Formula, Space group, Method, Density [g/cm³], Mean distance to the nearest neighbour [Å], Lattice constant a [Å], Mean distance from the Zr site to its 4 nearest neighbours [Å]
ZrSiC2, "R3m, #160", DFT-PBEsol, 4.521, 1.971, 3.287, 2.144